Calculated properties

[DFT (PBE)] VB₂C₂ (Pbam, No. 55): net magnetic moment μ = 0.00 μB/atom